With PET-MAD-S 1.6+D3(BJ) (machine-learned potential), we obtain for ScInGa2N4 (P2/m) (+3% uniaxial strain along [001], other dimensions held) an E_strained − E_unstrained of 12.08 meV per atom and a uniaxial stress (+ tensile, − compressive) of 11.84 GPa.
Calculations on RbBrF2 (R-3m) (-0.75% biaxial strain in the (0001) plane) with vdW-DF-cx yield an E_strained − E_unstrained of 0.255 meV per atom and an average in-plane normal stress (+ tensile, − compressive) of -0.174 GPa.
With r2SCAN+D3(BJ), we obtain for trigonal HfSSe (P3m1, No. 156) (-2% biaxial strain in the (0001) plane) an E_strained − E_unstrained of 10.04 meV per atom and an average in-plane normal stress (+ tensile, − compressive) of -3.503 GPa.
Calculations on PtCl3I (C2/m) (+2.4% biaxial strain in the (001) plane) with PET-MAD-S 1.6+D3(BJ) (machine-learned potential) (remark: doubtful) yield an E_strained − E_unstrained of 4.403 meV per atom and an average in-plane normal stress (+ tensile, − compressive) of 1.179 GPa.
With r2SCAN+D3(BJ), we obtain for GaBNAs (P-6m2) (-2% biaxial strain in the (0001) plane) an E_strained − E_unstrained of 23.80 meV per atom and an average in-plane normal stress (+ tensile, − compressive) of -12.26 GPa.
With PET-OMAD-S (machine-learned potential), we obtain for monoclinic In4AlSb3P2 (Cm, No. 8) (+0.5% biaxial strain in the (001) plane) an E_strained − E_unstrained of 0.319 meV per atom and an average in-plane normal stress (+ tensile, − compressive) of 0.349 GPa.
Calculations on Be2Zn3CdSe2Te4 (C2) (+1% uniaxial strain along [100]) with DFT-r2SCAN yield an E_strained − E_unstrained of 0.411 meV per atom and a uniaxial stress (+ tensile, − compressive) of 0.520 GPa.
Calculations on tetragonal Li2ClI (I-42d, No. 122) (-1.5% biaxial strain in the (001) plane) with DFT-r2SCAN yield an E_strained − E_unstrained of 0.748 meV per atom and an average in-plane normal stress (+ tensile, − compressive) of -0.316 GPa.
Calculations on triclinic SnPbGe2Si8 (P1, No. 1) (-1.2% biaxial strain in the (010) plane) with DFT (LDA) yield an E_strained − E_unstrained of 3.425 meV per atom and an average in-plane normal stress (+ tensile, − compressive) of -2.109 GPa.
With DFT-PBEsol, we obtain for rhombohedral MgCdO2 (R3m, No. 160) (+1.2% biaxial strain in the (0001) plane) an E_strained − E_unstrained of 1.880 meV per atom and an average in-plane normal stress (+ tensile, − compressive) of 1.921 GPa.
With DFT-r2SCAN, we obtain for NaLiAg2HfS4 (P-42m) (+2% biaxial strain in the (001) plane, other dimensions held) an E_strained − E_unstrained of 4.771 meV per atom and an average in-plane normal stress (+ tensile, − compressive) of 1.466 GPa.
With DFT-PBEsol, we obtain for AgGaTe2 (I-42d) (-1.5% uniaxial strain along [110]) an E_strained − E_unstrained of 1.101 meV per atom and a uniaxial stress (+ tensile, − compressive) of -0.788 GPa.
With r2SCAN+D3(BJ), we obtain for trigonal HfZrPtS6 (P3m1, No. 156) (+2.25% biaxial strain in the (0001) plane) an E_strained − E_unstrained of 12.39 meV per atom and an average in-plane normal stress (+ tensile, − compressive) of 4.045 GPa.
Calculations on rhombohedral PbSnS2 (R-3m, No. 166) (+1% biaxial strain in the (0001) plane) with DFT-r2SCAN yield an E_strained − E_unstrained of 1.263 meV per atom and an average in-plane normal stress (+ tensile, − compressive) of 0.842 GPa.
Calculations on HfZrS4 (P2/m) (-1.6% biaxial strain in the (001) plane) with r2SCAN+D3(BJ) yield an E_strained − E_unstrained of 3.920 meV per atom and an average in-plane normal stress (+ tensile, − compressive) of -1.705 GPa.
With MACE-MPA-0 (machine-learned potential), we obtain for trigonal Ta2Si (ditantalum silicide) (P-3m1, No. 164) (-3% biaxial strain in the (10-10) plane, other dimensions held) an E_strained − E_unstrained of 56.60 meV per atom and an average in-plane normal stress (+ tensile, − compressive) of -19.73 GPa.
Calculations on hexagonal LiO (P63/mmc) (+2% biaxial strain in the (11-20) plane, other dimensions held) with DFT-r2SCAN yield an E_strained − E_unstrained of 3.751 meV per atom and an average in-plane normal stress (+ tensile, − compressive) of 3.586 GPa.
Calculations on chalcopyrite magnesium silicon nitride (+4.5% uniaxial strain along [110], other dimensions held) with DFT-PBEsol yield an E_strained − E_unstrained of 19.68 meV per atom and a uniaxial stress (+ tensile, − compressive) of 12.98 GPa.
Calculations on 6H-silicon carbide (+2.4% biaxial strain in the (0001) plane, other dimensions held) with PET-OMat-S (machine-learned potential) yield an E_strained − E_unstrained of 20.55 meV per atom and an average in-plane normal stress (+ tensile, − compressive) of 12.34 GPa.
With DFT-r2SCAN, we obtain for In4Ga3P3As4 (R3m) (-1.5% uniaxial strain along [0001]) an E_strained − E_unstrained of 2.138 meV per atom and a uniaxial stress (+ tensile, − compressive) of -1.832 GPa.
Calculations on monoclinic Ga3Al2N4P (Cm, No. 8) (-1% biaxial strain in the (010) plane) with DFT-r2SCAN yield an E_strained − E_unstrained of 2.898 meV per atom and an average in-plane normal stress (+ tensile, − compressive) of -3.783 GPa.
Calculations on 4H-SnS2 (P63mc) (+1.5% biaxial strain in the (0001) plane) with DFT (LDA) yield an E_strained − E_unstrained of 4.346 meV per atom and an average in-plane normal stress (+ tensile, − compressive) of 2.082 GPa.
With SevenNet-0 (machine-learned potential), we obtain for hexagonal RbIn2TlSe4 (P-6m2, No. 187) (-2% biaxial strain in the (10-10) plane) an E_strained − E_unstrained of 3.401 meV per atom and an average in-plane normal stress (+ tensile, − compressive) of -0.947 GPa.
With DFT (LDA), we obtain for orthorhombic InS (indium monosulfide) (Pnnm, No. 58) (-3% biaxial strain in the (010) plane) (remark: doubtful: it relaxed to a cell whose proportions differ from the given one's by over 8%) an E_strained − E_unstrained of 8.446 meV per atom and an average in-plane normal stress (+ tensile, − compressive) of -1.986 GPa.
With DFT-r2SCAN, we obtain for cubic perovskite potassium tantalate (+1.5% biaxial strain in the (110) plane, other dimensions held) an E_strained − E_unstrained of 8.172 meV per atom and an average in-plane normal stress (+ tensile, − compressive) of 7.021 GPa.
With SCAN+rVV10, we obtain for α′-gallium(III) sulfide (Cc, No. 9) (+2.4% biaxial strain in the (001) plane) an E_strained − E_unstrained of 6.748 meV per atom and an average in-plane normal stress (+ tensile, − compressive) of 1.753 GPa.
With GFN1-xTB (tight binding), we obtain for wurtzite AlAs (P63mc) (+1.2% uniaxial strain along [0001]) an E_strained − E_unstrained of 1.123 meV per atom and a uniaxial stress (+ tensile, − compressive) of 1.379 GPa.
Calculations on triclinic SnHfSiGeO7 (P1, No. 1) (-2.4% uniaxial strain along [001]) with DFT-r2SCAN yield an E_strained − E_unstrained of 2.397 meV per atom and a uniaxial stress (+ tensile, − compressive) of -2.404 GPa.
With PET-MAD-S 1.6 (machine-learned potential), we obtain for monoclinic K2Li2ThO4 (C2/m, No. 12) (-0.75% biaxial strain in the (001) plane) an E_strained − E_unstrained of 0.557 meV per atom and an average in-plane normal stress (+ tensile, − compressive) of -0.785 GPa.
Calculations on orthorhombic BaSrO4 (Cmmm, No. 65) (-1% biaxial strain in the (100) plane) with DFT-r2SCAN yield an E_strained − E_unstrained of 1.743 meV per atom and an average in-plane normal stress (+ tensile, − compressive) of -1.837 GPa.
With DFT-r2SCAN, we obtain for monoclinic Zn6S5Te (Cm, No. 8) (+1% uniaxial strain along [010]) an E_strained − E_unstrained of 0.591 meV per atom and a uniaxial stress (+ tensile, − compressive) of 0.899 GPa.
Calculations on rhombohedral RaSrBr4 (R-3m, No. 166) (+2% biaxial strain in the (0001) plane) with DFT-PBEsol yield an E_strained − E_unstrained of 2.870 meV per atom and an average in-plane normal stress (+ tensile, − compressive) of 0.637 GPa.